DFT results

Task: estimate the DD-r2SCAN result for a pair made of a Ga interstitial and C substituting for O (Ga(i)–C(O)) in beta-Ga2O3 (space group C2/m) (minimum-energy configuration at every charge state) (remark: not checked against measurements).
Answer: relaxation volume for q = +3, E_F at the VBM 20.6 Å^3, relaxation volume ΔV_rel of the +3 charge state, Fermi energy at the conduction band edge 42.1 Å^3, slope of defect formation energy vs. (001) biaxial tensile strain, charge state +3, Fermi level at VBM -450 meV/% and strain derivative of the defect formation energy under uniaxial tension along [100], charge state +3, Fermi level at the VBM -162 meV/%

Q: What does DFT-r2SCAN give for one F atom captured by the N monovacancy in trigonal Nb2N (space group P-31m) (lowest in energy of the symmetry-distinct N sites, F–Nb coordination number 6) (remark: rough, from a coarse k-mesh)?
A: The relaxation volume is 4.4 Å^3.

Task: estimate the DFT-HSE06 result for a pair made of a vacancy on the Sn sublattice and Ta substituting for Sn (V(Sn)–Ta(Sn)) in rutile SnO2 (space group P42/mnm) (minimum-energy configuration at every charge state) (remark: not checked against measurements).
Answer: relaxation volume for q = -2, E_F at the VBM 6.8 Å^3 and relaxation volume ΔV_rel of the -2 charge state, Fermi energy at the conduction band edge -10.9 Å^3

Q: What does DD-r2SCAN give for a pair made of a vacancy on the C sublattice and Sc substituting for Si (V(C)–Sc(Si)) in 4H-SiC (minimum-energy configuration at every charge state) (remark: the spin is unsure; not checked against measurements)?
A: The relaxation volume for q = -1, E_F at the VBM is 5.0 Å^3, the relaxation volume ΔV_rel of the -1 charge state, Fermi energy at the conduction band edge is 4.5 Å^3, the slope of defect formation energy vs. (001) biaxial tensile strain, charge state -1, Fermi level at VBM is 12 meV/%, the strain derivative of the defect formation energy for uniaxial stress along [100] (tensile strain positive), charge state -1, E_F at the VBM, minimum over defect orientations is -40 meV/% and the upper limit over orientations of the formation energy vs. tensile strain slope, uniaxial stress along [100], charge -1, Fermi energy at the valence band edge is 95 meV/%.

Task: estimate the DFT-HSE06 result for a pair made of Sc substituting for Hf and C substituting for O (Sc(Hf)–C(O)) in baddeleyite-type HfO2 (minimum-energy configuration at every charge state) (remark: not checked against measurements).
Answer: relaxation volume for q = +3, E_F at the VBM 4.6 Å^3, relaxation volume ΔV_rel of the +3 charge state, Fermi energy at the conduction band edge 4.8 Å^3, slope of defect formation energy vs. (001) biaxial tensile strain, charge state +3, Fermi level at VBM -73 meV/% and strain derivative of the defect formation energy under uniaxial tension along [100], charge state +3, Fermi level at the VBM 24 meV/%

Task: estimate the DFT-r2SCAN result for a pair made of Sn substituting for Si and C substituting for O (Sn(Si)–C(O)) in quartz (SiO2) (space group P3221) (minimum-energy configuration at every charge state) (remark: not checked against measurements).
Answer: relaxation volume for q = -1, E_F at the VBM 24.8 Å^3 and relaxation volume ΔV_rel of the -1 charge state, Fermi energy at the conduction band edge 9.9 Å^3

Task: estimate the DFT-r2SCAN result for a pair made of Ca substituting for Al and C substituting for N (Ca(Al)–C(N)) in wurtzite AlN (space group P63mc) (minimum-energy configuration at every charge state) (remark: not checked against measurements).
Answer: relaxation volume for q = -1, E_F at the VBM 15.7 Å^3, relaxation volume ΔV_rel of the -1 charge state, Fermi energy at the conduction band edge 9.0 Å^3, slope of defect formation energy vs. (001) biaxial tensile strain, charge state -1, Fermi level at VBM -514 meV/% and strain derivative of the defect formation energy under uniaxial tension along [100], charge state -1, Fermi level at the VBM -183 meV/%

Q: What does DD-r2SCAN give for Au on Si's site next to interstitial Na in diamond cubic Si (space group Fd-3m) (in its lowest form at each charge) (remark: the spin is unsure)?
A: The relaxation volume for q = +1, E_F at the VBM is 16.8 Å^3, the relaxation volume ΔV_rel of the +1 charge state, Fermi energy at the conduction band edge is 14.1 Å^3, the lowest (most negative or least positive) strain derivative of the formation energy among defect orientations, (001) biaxial tension, charge state +1, Fermi level at the valence band maximum is -248 meV/%, the biaxial strain coefficient of the defect formation energy ((001) plane, tensile positive), highest value over all orientations, charge state +1, Fermi energy at the valence-band edge is -73 meV/%, the strain derivative of the defect formation energy for uniaxial stress along [110] (tensile strain positive), charge state +1, E_F at the VBM, minimum over defect orientations is -150 meV/% and the upper limit over orientations of the formation energy vs. tensile strain slope, uniaxial stress along [110], charge +1, Fermi energy at the valence band edge is -34 meV/%.

Task: estimate the DD-r2SCAN result for S on C's site next to interstitial H in C (space group Fd-3m) (in its lowest form at each charge).
Answer: relaxation volume for q = -1, E_F at the VBM 11.4 Å^3, relaxation volume ΔV_rel of the -1 charge state, Fermi energy at the conduction band edge 10.5 Å^3, lowest (most negative or least positive) strain derivative of the formation energy among defect orientations, (001) biaxial tension, charge state -1, Fermi level at the valence band maximum -733 meV/%, biaxial strain coefficient of the defect formation energy ((001) plane, tensile positive), highest value over all orientations, charge state -1, Fermi energy at the valence-band edge -528 meV/%, strain derivative of the defect formation energy for uniaxial stress along [110] (tensile strain positive), charge state -1, E_F at the VBM, minimum over defect orientations -611 meV/% and upper limit over orientations of the formation energy vs. tensile strain slope, uniaxial stress along [110], charge -1, Fermi energy at the valence band edge -114 meV/%

Task: estimate the DFT-HSE06 result for the Ag interstitial (Ag(i)) in rutile GeO2 (space group P42/mnm) (at the global minimum of its migration energy profile) (remark: a rival form or path lies close; not checked against measurements).
Answer: relaxation volume for q = +1, E_F at the VBM 21.7 Å^3 and relaxation volume ΔV_rel of the +1 charge state, Fermi energy at the conduction band edge 30.1 Å^3

Task: estimate the DD-r2SCAN result for vanadium (V, which isn't a vacancy) on Al's site in alpha-Al2O3 (space group R-3c) (in its lowest form at each charge) (remark: not checked against measurements).
Answer: relaxation volume for q = -1, E_F at the VBM 7.4 Å^3 and relaxation volume ΔV_rel of the -1 charge state, Fermi energy at the conduction band edge -0.6 Å^3

Task: estimate the DD-r2SCAN result for Ga on As's site next to interstitial H in zinc-blende GaAs (space group F-43m) (in its lowest form at each charge) (remark: the spin is unsure).
Answer: relaxation volume for q = +1, E_F at the VBM 14.6 Å^3, relaxation volume ΔV_rel of the +1 charge state, Fermi energy at the conduction band edge 32.7 Å^3, lowest (most negative or least positive) strain derivative of the formation energy among defect orientations, (001) biaxial tension, charge state +1, Fermi level at the valence band maximum -84 meV/%, biaxial strain coefficient of the defect formation energy ((001) plane, tensile positive), highest value over all orientations, charge state +1, Fermi energy at the valence-band edge -66 meV/%, strain derivative of the defect formation energy for uniaxial stress along [110] (tensile strain positive), charge state +1, E_F at the VBM, minimum over defect orientations -78 meV/% and upper limit over orientations of the formation energy vs. tensile strain slope, uniaxial stress along [110], charge +1, Fermi energy at the valence band edge 13 meV/%

Q: What does DD-r2SCAN give for Zn on Cu's site next to Zn on Cu's site in Cu2O (space group Pn-3m) (in its lowest form at each charge) (remark: the pair may not be bound; not checked against measurements)?
A: The relaxation volume for q = +2, E_F at the VBM is 3.2 Å^3, the relaxation volume ΔV_rel of the +2 charge state, Fermi energy at the conduction band edge is 9.9 Å^3, the lowest (most negative or least positive) strain derivative of the formation energy among defect orientations, (001) biaxial tension, charge state +2, Fermi level at the valence band maximum is -20 meV/%, the biaxial strain coefficient of the defect formation energy ((001) plane, tensile positive), highest value over all orientations, charge state +2, Fermi energy at the valence-band edge is 0 meV/%, the strain derivative of the defect formation energy for uniaxial stress along [110] (tensile strain positive), charge state +2, E_F at the VBM, minimum over defect orientations is -11 meV/% and the upper limit over orientations of the formation energy vs. tensile strain slope, uniaxial stress along [110], charge +2, Fermi energy at the valence band edge is 0 meV/%.

Task: estimate the DFT-r2SCAN result for a pair made of the H interstitial and Zr substituting for Sc (H(i)–Zr(Sc)) in bixbyite Sc2O3 (minimum-energy configuration at every charge state) (remark: not checked against measurements).
Answer: relaxation volume of the defect with charge 0 4.2 Å^3, minimum dE_f/dε over defect orientations for biaxial tensile strain in the (001) plane, charge state 0 -58 meV/%, upper bound over defect orientations of the formation energy change per unit tensile biaxial strain in the (001) plane, defect charge 0 -47 meV/%, dE_f/dε for uniaxial stress ∥ [110] (ε > 0 in tension, q = 0, min. over orientations) -39 meV/% and strain derivative of the defect formation energy for uniaxial stress along [110] (tensile strain positive), charge state 0, maximum over defect orientations -5 meV/%

Task: estimate the DFT-r2SCAN result for the Ar interstitial (Ar(i)) in orthorhombic ZrSi2 (space group Cmcm) (alternative low-energy site, Ar kicks out a host Si atom and occupies its site, coordinated by 2 Zr and 7 Si, 0.66 Å from the nearest ideal Si position, with host Si displaced off-lattice) (remark: rough, from a coarse k-mesh).
Answer: relaxation volume 27.3 Å^3

Q: What does DFT-PBEsol give for the B interstitial (B(i)) in alpha-CaF2 (at the global minimum of its migration energy profile) (remark: a rival form or path lies close; not checked against measurements)?
A: The relaxation volume for q = -1, E_F at the VBM is 22.5 Å^3 and the relaxation volume ΔV_rel of the -1 charge state, Fermi energy at the conduction band edge is 11.7 Å^3.

Task: estimate the DFT-r2SCAN result for one Cl atom captured by the Al monovacancy in tetragonal AlTiN2 (space group I41/amd) (Cl with 6 N, 3 Ti and 1 Al nearest neighbours, one Ti moved onto an Al site (Ti_Al antisite)) (remark: rough, from a coarse k-mesh).
Answer: relaxation volume 13.0 Å^3

Q: What does DFT-HSE06 give for a pair made of a vacancy on the Si sublattice and Sn substituting for Ge (V(Si)–Sn(Ge)) in zincblende SiGe (ordered alloy, lowest-energy configuration for each charge state) (remark: the spin is unsure; not checked against measurements)?
A: The relaxation volume of the defect with charge 0 is -10.0 Å^3, the rate of change of formation energy with (001) in-plane biaxial tensile strain at charge 0 is 69 meV/%, the dE_f/dε for uniaxial stress ∥ [110] (ε > 0 in tension, q = 0, min. over orientations) is -22 meV/% and the strain derivative of the defect formation energy for uniaxial stress along [110] (tensile strain positive), charge state 0, maximum over defect orientations is 88 meV/%.

Q: What does DD-r2SCAN give for a pair made of an O interstitial and Hf substituting for Y (O(i)–Hf(Y)) in cubic Y2O3 (minimum-energy configuration at every charge state) (remark: not checked against measurements)?
A: The relaxation volume for q = +1, E_F at the VBM is -0.4 Å^3, the relaxation volume ΔV_rel of the +1 charge state, Fermi energy at the conduction band edge is 4.3 Å^3, the lowest (most negative or least positive) strain derivative of the formation energy among defect orientations, (001) biaxial tension, charge state +1, Fermi level at the valence band maximum is -40 meV/%, the biaxial strain coefficient of the defect formation energy ((001) plane, tensile positive), highest value over all orientations, charge state +1, Fermi energy at the valence-band edge is 40 meV/%, the strain derivative of the defect formation energy for uniaxial stress along [110] (tensile strain positive), charge state +1, E_F at the VBM, minimum over defect orientations is -63 meV/% and the upper limit over orientations of the formation energy vs. tensile strain slope, uniaxial stress along [110], charge +1, Fermi energy at the valence band edge is 49 meV/%.

Task: estimate the DD-r2SCAN result for a pair made of S substituting for N and S substituting for N (S(N)–S(N)) in cubic BN (space group F-43m) (minimum-energy configuration at every charge state) (remark: not checked against measurements).
Answer: relaxation volume of the defect with charge 0 21.6 Å^3, minimum dE_f/dε over defect orientations for biaxial tensile strain in the (001) plane, charge state 0 -908 meV/%, upper bound over defect orientations of the formation energy change per unit tensile biaxial strain in the (001) plane, defect charge 0 -838 meV/%, dE_f/dε for uniaxial stress ∥ [110] (ε > 0 in tension, q = 0, min. over orientations) -473 meV/% and strain derivative of the defect formation energy for uniaxial stress along [110] (tensile strain positive), charge state 0, maximum over defect orientations -373 meV/%

Task: estimate the DFT-HSE06 result for a pair made of a vacancy on the Se sublattice and Li substituting for Zn (V(Se)–Li(Zn)) in zincblende ZnSe (minimum-energy configuration at every charge state) (remark: not checked against measurements).
Answer: relaxation volume for q = +1, E_F at the VBM 18.1 Å^3, relaxation volume ΔV_rel of the +1 charge state, Fermi energy at the conduction band edge 29.6 Å^3, slope of defect formation energy vs. (001) biaxial tensile strain, charge state +1, Fermi level at VBM -59 meV/%, strain derivative of the defect formation energy for uniaxial stress along [110] (tensile strain positive), charge state +1, E_F at the VBM, minimum over defect orientations -38 meV/% and upper limit over orientations of the formation energy vs. tensile strain slope, uniaxial stress along [110], charge +1, Fermi energy at the valence band edge -22 meV/%

Q: What does DFT-PBEsol give for a substitutional Cd atom (Cd(Fe)) in bcc Fe (remark: the same calculation in RPBE missed its lab check)?
A: The relaxation volume is 7.3 Å^3, the slope of the defect formation energy versus biaxial strain in the (110) plane (tensile positive) is -127 meV/% and the strain derivative of the defect formation energy under uniaxial tension along [100] is -31 meV/%.